[HSE06@PBE] anatase HfO2 in I41/amd, (110) surface, 5.6 Å film: ionization energy = 7.93 eV